Relaxed structures from a DFT study of these cases:
- an O vacancy with added H near the interface of SiO2 on relaxed Si0.5Ge0.5(001)
- an O vacancy near the interface of SiO2 on relaxed Si0.5Ge0.5(001)

They can include metastable forms and reference structures, such as a clean host or a free molecule. Learned potentials proposed many of the starting structures, and made any amorphous part.

A periodic cell (Ge47H5O71Si89, net moment 1 μB), relaxed in r2SCAN:
212
Lattice="11.1006 0 0 0 11.1006 0 0.0499 0.6202 30.3851" pbc="T T T"
O 10.436 5.538 0.108
O 10.96 0.38 0.319
O 5.366 9.193 0.411
O 3.531 10.973 0.437
Ge 6.644 1.167 0.522
Ge 1.681 7.327 0.472
Si 4.694 4.781 0.702
Si 6.613 6.306 0.729
Si 0.966 1.488 0.808
Si 9.935 10.292 0.808
Si 9.518 4.453 0.896
Si 5.852 8.306 1.706
Si 2.714 0.331 1.82
Ge 5.632 2.937 1.918
Si 2.85 5.746 1.87
Ge 0.11 8.577 1.919
Si 8.236 0.173 2.045
Ge 10.97 3.048 2.108
Si 8.195 5.658 2.313
Ge 4.234 7.187 3.222
Ge 4.131 1.594 3.287
Si 1.457 4.391 3.301
Ge 9.734 7.185 3.34
Si 6.984 9.747 3.292
Si 1.538 9.902 3.294
Ge 9.598 1.579 3.458
Si 6.941 4.175 3.544
Ge 5.538 11.185 4.636
Ge 0.043 0.131 4.688
Si 2.79 3 4.699
Ge 0.037 5.727 4.71
Ge 5.513 5.683 4.729
Si 2.862 8.537 4.691
Si 8.375 8.533 4.756
Si 8.328 2.928 4.922
Ge 6.935 1.463 6.149
Ge 1.438 1.57 6.084
Si 4.118 4.339 6.134
Si 9.74 4.357 6.147
Ge 1.466 7.132 6.086
Ge 6.998 7.086 6.092
Si 4.168 9.885 6.107
Si 9.734 9.891 6.123
Ge 0.046 2.977 7.504
Ge 5.55 2.955 7.499
Si 2.771 5.7 7.506
Si 8.351 5.698 7.504
Ge 0.046 8.529 7.504
Ge 5.59 8.527 7.479
Si 2.797 11.246 7.478
Si 8.354 11.213 7.518
Ge 4.139 1.547 8.897
Ge 9.718 1.551 8.877
Si 1.434 4.335 8.901
Si 6.991 4.324 8.874
Ge 4.16 7.111 8.865
Ge 9.707 7.109 8.89
Si 1.456 9.892 8.893
Si 6.992 9.868 8.893
Si 8.367 2.974 10.248
Si 2.798 2.977 10.275
Ge 5.564 5.688 10.254
Ge 11.106 5.672 10.279
Si 2.813 8.514 10.271
Si 8.331 8.514 10.27
Ge 5.587 11.243 10.277
Ge 0.044 11.252 10.283
Si 9.697 9.879 11.619
Ge 1.457 1.588 11.694
Ge 7.011 1.596 11.651
Si 4.15 4.338 11.651
Si 9.704 4.305 11.673
Ge 1.444 7.075 11.651
Ge 6.966 7.103 11.663
Si 4.182 9.869 11.657
Ge 5.602 3.042 13.034
Si 8.318 5.664 13.019
Ge 11.078 8.482 12.975
Si 2.855 11.255 13.026
Si 8.384 11.271 13.003
Ge 0.038 3.002 13.107
Si 2.777 5.642 13.069
Ge 5.547 8.499 13.086
Si 1.407 9.866 14.264
Ge 4.265 1.582 14.415
Ge 9.712 7.002 14.394
Si 7.054 9.883 14.353
Ge 9.716 1.566 14.46
Si 6.954 4.415 14.49
Ge 4.097 7.05 14.475
Si 1.454 4.32 14.562
Si 2.639 8.495 15.724
Si 8.398 8.506 15.709
Si 8.319 3.009 15.786
Ge 0.097 11.207 15.759
Ge 5.732 11.237 15.791
Si 2.829 2.859 15.89
Ge 0.044 5.743 15.953
Ge 5.557 5.781 15.98
Ge 3.777 10.229 16.85
Si 6.508 7.828 16.91
Si 10.191 9.41 16.944
Si 2.024 0.829 16.967
Si 0.829 7.752 17.084
Si 7.128 1.556 17.161
Si 4.212 4.245 17.263
Ge 9.765 4.19 17.306
H 10.741 3.128 17.837
O 8.358 0.924 18.085
H 3.995 9.854 18.313
Si 5.482 2.615 18.433
O 3.244 5.074 18.353
H 7.609 6.177 18.365
O 6.502 8.335 18.471
O 9.794 9.84 18.488
O 1.821 0.73 18.627
O 1.035 7.649 18.737
O 4.315 1.535 18.849
Si 8.721 5.488 19.053
Si 8.923 11.001 19.202
O 0.835 5.184 19.522
Si 2.864 1.542 19.565
O 2.207 3.001 19.616
Si 2.325 4.584 19.602
O 9.788 6.623 19.553
O 6.165 3.082 19.831
Si 0.287 6.684 19.803
Si 6.614 9.076 19.892
O 7.616 10.333 19.889
O 9.872 0.657 20.294
O 8.091 4.76 20.376
O 5.155 9.602 20.398
Si 6.659 4.191 20.881
O 5.539 5.358 20.915
O 2.941 5.013 21.024
O 7.133 7.981 20.981
O 3.097 1.018 21.06
O 3.898 7.413 21.112
O 0.614 7.132 21.317
Si 4.167 5.887 21.57
Si 4.329 8.889 21.605
Si 10.38 11.368 21.79
O 3.026 9.714 22.048
O 9.812 9.872 22.007
O 0.876 11.321 22.076
Si 2.481 11.23 22.25
O 6.811 3.466 22.303
Si 6.831 7.938 22.571
O 5.402 8.684 22.828
O 9.734 1.274 22.864
Si 0.507 6.893 22.908
O 6.814 6.413 23.081
O 4.169 5.758 23.183
O 10.973 5.456 23.278
O 7.981 8.654 23.41
Si 9.513 9.102 23.387
O 1.944 7.043 23.619
O 10.605 7.955 23.569
O 3.024 0.636 23.686
Si 6.493 3.028 23.822
O 5.079 2.268 23.936
Si 9.204 1.966 24.218
O 9.655 3.49 24.156
O 7.592 1.939 24.284
Si 3.179 6.307 24.346
Si 10.055 4.982 24.522
Si 7.13 5.889 24.586
O 9.627 10.068 24.636
Si 3.977 1.409 24.746
O 6.547 4.381 24.729
O 8.733 5.884 24.741
O 2.71 5.048 25.226
O 3.921 7.379 25.294
O 3.053 2.464 25.537
O 9.784 1.308 25.581
O 6.489 6.939 25.647
O 4.664 11.519 25.843
O 10.876 5.031 25.904
Si 10.156 10.868 25.889
O 0.659 10.693 26.038
Si 3.126 3.894 26.266
Si 5.146 7.557 26.338
O 5.228 9.119 26.767
O 4.575 4.171 26.923
Si 4.485 10.522 27.122
O 9.463 10.266 27.225
O 2.897 10.286 27.335
Si 1.434 10.922 27.445
O 2.125 3.882 27.509
Si 10.6 5.024 27.489
O 4.899 6.681 27.678
O 1.381 1.394 27.75
O 9.094 5.539 27.81
O 10.794 3.519 28.099
Si 5.125 5.128 28.101
O 6.681 4.713 28.242
O 0.556 6.06 28.163
Si 1.176 2.879 28.318
O 5.02 11.143 28.538
Si 10.138 9.703 28.584
O 0.604 10.159 28.606
O 10.179 8.105 28.742
Si 7.957 5.393 28.949
Si 0.151 7.05 29.384
O 4.392 4.936 29.532
O 7.434 6.795 29.622
H 7.411 2.299 29.667
O 9.312 10.332 29.816
O 1.592 2.876 29.871
O 8.563 4.439 30.132
Si 5.05 11.269 30.178
H 2.763 8.945 30.337

A periodic cell (Ge47H5O71Si89, net moment 1 μB), relaxed in r2SCAN:
212
Lattice="11.1006 0 0 0 11.1006 0 0.0499 0.6202 30.3851" pbc="T T T"
O 10.435 5.542 0.115
O 10.953 0.37 0.33
O 5.369 9.193 0.407
Ge 6.64 1.168 0.529
Ge 1.679 7.327 0.479
O 3.529 10.968 0.453
Si 4.694 4.785 0.71
Si 6.616 6.306 0.737
Si 0.96 1.477 0.816
Si 9.927 10.282 0.814
Si 9.522 4.455 0.906
Si 5.851 8.309 1.707
Si 2.71 0.327 1.833
Ge 5.628 2.938 1.924
Si 2.849 5.747 1.879
Ge 0.106 8.573 1.928
Si 8.231 0.17 2.051
Ge 10.973 3.046 2.113
Si 8.195 5.657 2.322
Ge 4.233 7.19 3.228
Ge 4.127 1.596 3.296
Si 1.457 4.39 3.31
Si 6.978 9.748 3.3
Si 1.532 9.9 3.304
Ge 9.732 7.183 3.351
Ge 9.595 1.579 3.463
Si 6.938 4.175 3.552
Ge 5.533 11.186 4.646
Ge 0.038 0.132 4.696
Si 2.788 3.001 4.71
Ge 0.035 5.726 4.719
Ge 5.512 5.686 4.737
Si 2.86 8.538 4.7
Si 8.371 8.532 4.764
Si 8.325 2.927 4.929
Ge 1.434 1.571 6.094
Si 4.116 4.342 6.142
Ge 1.463 7.133 6.095
Ge 6.996 7.085 6.104
Si 4.163 9.887 6.118
Si 9.729 9.892 6.131
Ge 6.931 1.464 6.157
Si 9.737 4.356 6.155
Ge 0.042 2.978 7.514
Ge 5.547 2.957 7.508
Si 2.769 5.702 7.514
Si 8.35 5.696 7.518
Ge 0.041 8.532 7.512
Ge 5.586 8.528 7.489
Si 2.792 11.249 7.491
Si 8.35 11.215 7.526
Ge 4.135 1.552 8.908
Ge 9.713 1.553 8.886
Si 1.432 4.337 8.909
Si 6.988 4.321 8.888
Ge 4.157 7.114 8.874
Ge 9.707 7.11 8.901
Si 1.447 9.895 8.905
Si 6.987 9.871 8.902
Si 2.793 2.984 10.287
Si 8.363 2.967 10.266
Ge 5.56 5.689 10.264
Ge 11.112 5.676 10.29
Si 2.808 8.518 10.279
Si 8.326 8.515 10.276
Ge 5.583 11.247 10.287
Ge 0.035 11.256 10.297
Si 9.688 9.876 11.63
Ge 1.449 1.596 11.705
Ge 7.008 1.585 11.674
Si 4.149 4.341 11.666
Si 9.705 4.308 11.677
Ge 1.454 7.075 11.667
Ge 6.963 7.106 11.671
Si 4.173 9.878 11.662
Ge 5.597 3.039 13.047
Si 8.322 5.669 13.021
Ge 11.081 8.485 12.975
Si 8.371 11.249 13.034
Si 2.849 11.264 13.035
Ge 0.033 3.013 13.121
Si 2.79 5.648 13.098
Ge 5.535 8.503 13.086
Si 1.399 9.875 14.267
Ge 4.252 1.591 14.434
Ge 9.714 7.014 14.39
Si 7.014 9.873 14.388
Ge 9.7 1.572 14.46
Si 6.95 4.428 14.487
Ge 4.1 7.078 14.505
Si 1.45 4.334 14.58
Si 2.622 8.51 15.738
Si 8.381 8.494 15.709
Si 8.3 3.01 15.791
Ge 0.082 11.222 15.754
Ge 5.705 11.244 15.817
Si 2.821 2.879 15.913
Ge 0.035 5.762 15.969
Ge 5.58 5.807 15.974
Si 10.175 9.419 16.918
Ge 3.739 10.25 16.866
Si 1.996 0.847 16.969
Si 0.803 7.779 17.09
Si 7.131 1.548 17.174
Si 7.087 7.262 17.225
Ge 9.821 4.127 17.288
Si 4.271 4.243 17.256
H 10.882 3.023 17.529
H 7.976 6.29 17.912
O 8.37 0.908 18.073
H 3.947 9.858 18.323
Si 5.473 2.581 18.436
O 3.414 5.086 18.425
O 6.466 8.285 18.37
O 9.785 9.815 18.476
O 1.784 0.738 18.629
O 4.29 1.494 18.786
O 0.961 7.752 18.754
Si 8.902 10.966 19.188
O 0.985 5.275 19.439
Si 2.857 1.544 19.539
O 2.233 3.018 19.557
Si 2.422 4.592 19.609
Si 9.367 4.841 19.6
O 9.866 6.423 19.724
Si 0.36 6.718 19.838
Si 6.586 9.007 19.811
O 7.577 10.28 19.824
O 6.012 3.053 19.896
O 7.879 4.844 20.243
O 9.833 0.637 20.286
O 5.118 9.521 20.31
Si 6.553 4.199 20.879
O 7.11 7.941 20.925
O 3.104 1.058 21.045
O 5.468 5.382 20.966
O 2.92 4.954 21.097
O 3.796 7.4 21.134
O 0.723 7.15 21.35
Si 4.103 5.894 21.629
Si 4.298 8.877 21.559
Si 10.379 11.372 21.774
O 3.03 9.75 22.012
O 9.84 9.869 22
O 0.879 11.355 22.043
Si 2.484 11.262 22.228
O 6.813 3.493 22.299
Si 6.817 7.932 22.516
O 5.386 8.676 22.767
O 9.726 1.269 22.852
Si 0.521 6.91 22.933
O 6.812 6.422 23.073
O 4.135 5.796 23.239
O 10.996 5.461 23.279
O 7.956 8.68 23.345
Si 9.493 9.103 23.369
O 10.565 7.94 23.555
O 3.019 0.661 23.672
O 1.92 7.097 23.706
Si 6.494 3.046 23.816
O 5.085 2.276 23.928
O 9.682 3.486 24.146
Si 9.21 1.969 24.208
O 7.598 1.962 24.277
Si 3.16 6.351 24.41
Si 10.065 4.984 24.516
Si 7.132 5.904 24.577
O 9.596 10.048 24.637
Si 3.973 1.428 24.737
O 6.541 4.398 24.726
O 8.736 5.879 24.722
O 2.689 5.09 25.284
O 3.924 7.417 25.343
O 3.059 2.499 25.521
O 9.782 1.296 25.567
O 6.501 6.96 25.64
O 4.648 11.535 25.841
O 10.873 5.036 25.906
Si 10.144 10.854 25.881
O 0.647 10.672 26.027
Si 3.129 3.911 26.284
Si 5.173 7.581 26.359
O 5.256 9.145 26.783
O 4.582 4.193 26.928
Si 4.482 10.537 27.122
O 9.458 10.262 27.226
O 2.895 10.278 27.323
Si 1.429 10.911 27.43
O 2.14 3.869 27.533
Si 10.601 5.019 27.491
O 1.376 1.386 27.727
O 4.943 6.699 27.697
O 9.097 5.533 27.817
O 10.798 3.51 28.091
Si 5.138 5.139 28.112
O 0.558 6.051 28.171
Si 1.175 2.862 28.317
O 6.687 4.702 28.259
O 5.001 11.163 28.542
Si 10.137 9.699 28.582
O 0.603 10.157 28.6
O 10.183 8.1 28.738
Si 7.964 5.386 28.96
Si 0.153 7.047 29.387
O 4.393 4.95 29.537
O 7.442 6.789 29.633
H 7.409 2.299 29.675
O 9.312 10.323 29.818
O 1.586 2.848 29.87
O 8.572 4.434 30.142
Si 5.044 11.272 30.183
H 2.761 8.946 30.347

A periodic cell (Ge47H5O71Si89, net moment 1 μB), relaxed in r2SCAN:
212
Lattice="11.1006 0 0 0 11.1006 0 0.0499 0.6202 30.3851" pbc="T T T"
O 10.507 5.501 0.133
O 10.978 0.384 0.336
O 5.374 9.207 0.42
O 3.548 10.995 0.429
Ge 6.664 1.168 0.515
Ge 1.71 7.339 0.483
Si 4.71 4.798 0.7
Si 6.626 6.327 0.741
Si 0.977 1.506 0.801
Si 9.947 10.301 0.814
Si 9.526 4.454 0.887
Si 5.863 8.325 1.716
Si 2.736 0.35 1.812
Ge 5.654 2.946 1.909
Si 2.871 5.755 1.884
Ge 0.129 8.585 1.924
Si 8.25 0.182 2.057
Ge 10.972 3.049 2.118
Si 8.22 5.673 2.313
Ge 4.253 7.197 3.233
Ge 4.155 1.607 3.284
Si 1.471 4.394 3.3
Ge 9.758 7.192 3.344
Si 7.003 9.755 3.303
Si 1.558 9.917 3.289
Ge 9.615 1.582 3.471
Si 6.965 4.184 3.536
Ge 5.56 0.097 4.648
Ge 0.069 0.137 4.702
Si 2.812 3.007 4.706
Ge 0.06 5.733 4.721
Ge 5.541 5.696 4.739
Si 2.882 8.551 4.7
Si 8.397 8.537 4.77
Si 8.345 2.938 4.933
Ge 1.467 1.575 6.095
Si 4.147 4.345 6.137
Ge 1.494 7.138 6.091
Ge 7.029 7.085 6.109
Si 4.193 9.892 6.114
Si 9.762 9.893 6.131
Ge 6.961 1.47 6.159
Si 9.767 4.36 6.152
Ge 0.073 2.982 7.522
Ge 5.576 2.962 7.52
Si 2.803 5.708 7.522
Si 8.386 5.696 7.532
Ge 0.074 8.531 7.524
Ge 5.617 8.532 7.498
Si 8.384 11.217 7.535
Si 2.829 11.252 7.502
Ge 4.177 1.549 8.917
Ge 9.75 1.553 8.891
Si 1.469 4.337 8.911
Si 7.027 4.316 8.897
Ge 4.196 7.111 8.879
Ge 9.749 7.105 8.91
Si 1.488 9.89 8.908
Si 7.025 9.87 8.906
Si 2.832 2.983 10.3
Si 8.4 2.958 10.29
Ge 0.055 5.676 10.318
Ge 5.606 5.692 10.282
Si 2.85 8.516 10.301
Si 8.364 8.511 10.291
Ge 5.626 11.244 10.312
Ge 0.075 11.253 10.309
Si 9.734 9.868 11.634
Ge 1.498 1.582 11.709
Ge 7.055 1.569 11.705
Si 4.197 4.337 11.667
Si 9.742 4.305 11.693
Ge 1.509 7.068 11.689
Ge 7.005 7.107 11.69
Si 4.223 9.866 11.682
Ge 0.021 8.482 12.999
Ge 0.083 2.999 13.129
Ge 5.637 3.038 13.068
Si 2.866 5.65 13.124
Si 8.355 5.664 13.05
Ge 5.584 8.501 13.133
Si 8.418 11.215 13.072
Si 2.897 11.255 13.059
Si 1.455 9.857 14.29
Ge 4.31 1.572 14.45
Ge 9.762 7.007 14.401
Ge 9.761 1.547 14.464
Si 6.977 4.421 14.516
Si 7.083 9.832 14.456
Si 1.523 4.314 14.563
Ge 4.182 7.061 14.562
Si 8.374 3.01 15.763
Si 8.428 8.42 15.802
Si 2.676 8.496 15.773
Ge 0.137 11.204 15.779
Si 2.886 2.873 15.919
Ge 0.108 5.736 15.927
Ge 5.772 11.249 15.857
Ge 5.672 5.813 16.083
Ge 3.796 10.252 16.883
Si 2.058 0.85 16.983
Si 10.223 9.407 16.954
Si 0.842 7.737 17.099
Si 7.169 1.618 17.188
Ge 9.775 4.251 17.245
Si 4.249 4.287 17.305
Si 7.24 7.173 17.452
H 10.725 3.175 17.805
O 8.382 0.95 18.098
H 7.217 4.557 18.19
O 3.218 5.122 18.331
H 3.991 9.871 18.343
O 6.498 8.363 18.37
Si 5.531 2.679 18.489
O 9.827 9.87 18.488
O 1.857 0.753 18.637
O 0.963 7.584 18.74
O 4.356 1.551 18.82
Si 8.383 5.503 18.79
Si 8.928 11.008 19.208
O 0.745 5.116 19.423
O 9.647 6.546 19.381
Si 2.918 1.575 19.557
O 2.265 3.031 19.588
Si 2.265 4.619 19.558
Si 0.107 6.587 19.72
Si 6.596 9.067 19.821
O 7.617 10.314 19.859
O 6.137 3.018 19.958
O 9.847 0.67 20.32
O 7.962 4.975 20.339
O 5.135 9.603 20.322
Si 6.624 4.258 20.871
O 5.409 5.335 20.879
O 7.079 7.962 20.916
O 2.798 5.099 21
O 3.131 1.071 21.063
O 3.843 7.446 21.075
O 0.448 7.016 21.249
Si 4.069 5.915 21.533
Si 4.303 8.917 21.543
Si 10.38 11.387 21.806
O 3.011 9.757 21.995
O 9.87 9.871 22.016
O 0.881 11.399 22.062
Si 2.484 11.273 22.227
O 6.842 3.587 22.324
Si 6.791 7.949 22.507
Si 0.416 6.807 22.838
O 5.372 8.712 22.768
O 9.707 1.254 22.906
O 4.106 5.779 23.148
O 6.767 6.436 23.055
O 10.916 5.368 23.26
O 7.939 8.694 23.324
Si 9.491 9.064 23.351
O 10.511 7.856 23.519
O 1.854 7 23.556
O 3.017 0.643 23.682
Si 6.459 3.079 23.798
O 5.042 2.313 23.891
Si 9.144 1.938 24.25
O 7.533 1.965 24.264
O 9.647 3.443 24.292
Si 3.11 6.321 24.303
Si 10.009 4.968 24.53
Si 7.076 5.909 24.556
Si 3.968 1.439 24.721
O 6.474 4.412 24.742
O 8.677 5.862 24.725
O 9.621 9.962 24.65
O 2.693 5.068 25.223
O 3.848 7.411 25.246
O 3.038 2.479 25.532
O 9.654 1.22 25.611
O 6.434 6.974 25.608
O 4.668 11.563 25.83
O 10.854 5.113 25.898
Si 10.101 10.801 25.892
O 0.612 10.697 26.042
Si 3.109 3.911 26.254
Si 5.081 7.582 26.284
O 5.169 9.139 26.732
O 4.553 4.174 26.936
Si 4.465 10.557 27.095
O 9.434 10.184 27.237
O 2.874 10.361 27.328
Si 1.393 10.951 27.435
O 2.102 3.896 27.495
Si 10.593 5.084 27.478
O 4.845 6.704 27.632
O 1.297 1.419 27.75
O 9.094 5.611 27.819
O 10.769 3.58 28.098
Si 5.106 5.166 28.079
O 6.67 4.775 28.228
O 0.567 6.103 28.158
Si 1.139 2.912 28.304
O 5.023 11.143 28.526
Si 10.13 9.693 28.605
O 0.593 10.16 28.605
O 10.172 8.106 28.84
Si 7.948 5.442 28.938
Si 0.178 7.052 29.409
O 4.397 4.985 29.53
O 7.433 6.838 29.633
H 7.45 2.311 29.676
O 9.311 10.36 29.826
O 1.571 2.902 29.859
O 8.553 4.48 30.121
Si 5.061 11.275 30.16
H 2.79 8.962 30.357

A periodic cell (Ge47H5O71Si89, charge +1), relaxed in r2SCAN:
212
Lattice="11.1006 0 0 0 11.1006 0 0.0499 0.6202 30.3851" pbc="T T T"
O 10.476 5.513 0.121
O 10.971 0.354 0.337
O 5.381 9.185 0.416
O 3.545 10.963 0.447
Ge 6.66 1.15 0.521
Ge 1.705 7.321 0.49
Si 4.712 4.786 0.707
Si 6.629 6.306 0.749
Si 0.975 1.471 0.8
Si 9.943 10.272 0.824
Si 9.532 4.442 0.896
Si 5.867 8.305 1.716
Si 2.727 0.325 1.824
Ge 5.649 2.926 1.91
Si 2.871 5.737 1.888
Ge 0.127 8.562 1.934
Si 8.247 0.158 2.058
Ge 10.985 3.032 2.107
Si 8.217 5.647 2.322
Ge 4.256 7.177 3.239
Ge 4.152 1.584 3.29
Si 1.476 4.372 3.308
Si 7 9.733 3.31
Si 1.557 9.892 3.304
Ge 9.757 7.167 3.354
Ge 9.62 1.563 3.464
Si 6.961 4.159 3.545
Ge 5.555 11.172 4.647
Ge 0.064 0.116 4.7
Si 2.813 2.983 4.709
Ge 0.06 5.707 4.721
Ge 5.539 5.667 4.74
Si 2.884 8.527 4.702
Si 8.398 8.512 4.771
Si 8.35 2.911 4.926
Ge 1.465 1.55 6.098
Si 4.145 4.32 6.144
Ge 1.494 7.112 6.095
Ge 7.028 7.059 6.113
Si 4.191 9.868 6.122
Si 9.76 9.87 6.136
Ge 6.962 1.444 6.155
Si 9.765 4.334 6.155
Ge 5.58 2.934 7.508
Ge 0.072 2.958 7.515
Si 2.799 5.681 7.516
Si 8.384 5.666 7.527
Ge 0.076 8.507 7.515
Ge 5.618 8.507 7.491
Si 2.824 11.226 7.498
Si 8.379 11.192 7.527
Ge 4.174 1.526 8.912
Ge 9.747 1.527 8.887
Si 1.464 4.313 8.911
Si 7.024 4.284 8.898
Ge 4.192 7.088 8.877
Ge 9.749 7.08 8.905
Si 7.022 9.845 8.906
Si 1.485 9.864 8.912
Si 8.397 2.925 10.281
Si 2.83 2.959 10.284
Ge 0.052 5.65 10.305
Ge 5.6 5.663 10.263
Si 2.851 8.488 10.291
Si 8.365 8.484 10.274
Ge 0.068 11.225 10.296
Ge 5.619 11.217 10.296
Si 9.73 9.838 11.629
Ge 7.05 1.534 11.702
Ge 1.496 1.558 11.693
Si 4.191 4.313 11.661
Si 9.737 4.277 11.683
Ge 1.504 7.045 11.688
Ge 7.004 7.075 11.672
Si 4.22 9.843 11.678
Ge 5.624 3.006 13.047
Si 8.355 5.639 13.029
Ge 0.027 8.466 12.985
Si 2.888 11.231 13.038
Ge 0.077 2.972 13.102
Si 2.866 5.627 13.113
Ge 5.593 8.468 13.102
Si 8.402 11.163 13.061
Si 1.447 9.847 14.284
Ge 4.299 1.544 14.434
Ge 9.771 1.494 14.43
Ge 9.755 6.988 14.387
Si 1.525 4.271 14.547
Si 6.962 4.407 14.488
Ge 4.183 7.053 14.546
Si 7.07 9.78 14.463
Si 8.284 2.899 15.692
Si 8.447 8.386 15.82
Si 2.692 8.496 15.751
Ge 0.138 11.182 15.788
Ge 5.743 11.197 15.829
Si 2.871 2.831 15.911
Ge 0.171 5.787 15.898
Ge 5.63 5.762 16.072
Ge 3.784 10.236 16.903
Si 2.051 0.826 17.007
Ge 9.932 4.046 16.961
Si 10.224 9.398 16.978
Si 0.893 7.777 17.119
Si 7.121 1.534 17.177
Si 4.197 4.252 17.298
Si 7.112 7.223 17.431
H 10.709 3.12 17.907
O 8.369 0.935 18.092
H 8.961 4.793 18.144
Si 5.498 2.652 18.448
O 3.177 5.069 18.354
O 6.402 8.405 18.359
H 3.975 9.859 18.363
O 9.8 9.845 18.513
O 1.856 0.738 18.665
O 1.087 7.653 18.766
O 4.336 1.608 18.949
Si 8.42 5.999 19.08
Si 8.911 11.003 19.214
O 0.709 5.192 19.449
O 9.759 6.797 19.48
Si 2.859 1.587 19.616
O 2.14 3.022 19.628
Si 2.213 4.607 19.585
O 6.322 3.164 19.753
Si 0.256 6.715 19.793
Si 6.535 9.105 19.819
O 7.578 10.328 19.852
O 9.836 0.67 20.313
O 7.869 5.156 20.341
O 5.09 9.627 20.344
Si 6.571 4.303 20.858
O 5.317 5.308 20.856
O 7.048 7.953 20.865
O 2.738 5.101 21.023
O 3.086 1.091 21.117
O 3.804 7.45 21.067
O 0.544 7.119 21.315
Si 4.005 5.924 21.555
Si 4.267 8.916 21.561
Si 10.361 11.388 21.809
O 2.986 9.756 22.024
O 9.827 9.879 22.01
O 0.857 11.373 22.078
O 6.802 3.553 22.252
Si 2.456 11.27 22.277
Si 6.779 7.925 22.478
O 5.364 8.684 22.751
O 9.701 1.276 22.884
Si 0.446 6.882 22.913
O 6.768 6.402 22.993
O 4.082 5.798 23.16
O 10.926 5.436 23.26
O 7.935 8.654 23.284
Si 9.465 9.098 23.368
O 1.876 7.062 23.624
O 10.534 7.934 23.567
O 2.999 0.633 23.721
O 5.045 2.284 23.849
Si 6.449 3.067 23.762
O 7.546 1.983 24.228
Si 9.158 1.964 24.237
O 9.66 3.471 24.221
Si 3.119 6.341 24.355
Si 10.018 4.987 24.525
Si 7.076 5.908 24.522
O 9.516 10.026 24.646
Si 3.979 1.441 24.733
O 6.468 4.412 24.679
O 8.676 5.872 24.685
O 2.679 5.082 25.242
O 3.875 7.42 25.28
O 3.068 2.51 25.516
O 9.673 1.263 25.6
O 6.445 6.987 25.553
O 4.693 11.579 25.837
O 10.847 5.109 25.894
Si 10.077 10.827 25.892
O 0.587 10.675 26
Si 3.122 3.925 26.271
Si 5.124 7.596 26.299
O 5.209 9.156 26.721
O 4.571 4.214 26.919
Si 4.472 10.558 27.095
O 9.424 10.214 27.24
O 2.874 10.339 27.255
Si 1.394 10.933 27.388
O 2.125 3.882 27.512
Si 10.597 5.062 27.484
O 4.924 6.718 27.644
O 1.315 1.407 27.679
O 9.097 5.58 27.817
O 10.781 3.547 28.07
Si 5.135 5.169 28.091
O 6.687 4.74 28.234
O 0.573 6.073 28.164
Si 1.15 2.879 28.29
O 4.993 11.134 28.534
Si 10.138 9.689 28.594
O 0.599 10.163 28.571
O 10.194 8.097 28.784
Si 7.963 5.411 28.953
Si 0.177 7.044 29.403
O 4.404 4.99 29.525
O 7.441 6.807 29.64
H 7.444 2.286 29.677
O 1.573 2.839 29.841
O 9.321 10.325 29.829
O 8.571 4.448 30.128
Si 5.056 11.257 30.174
H 2.784 8.945 30.361
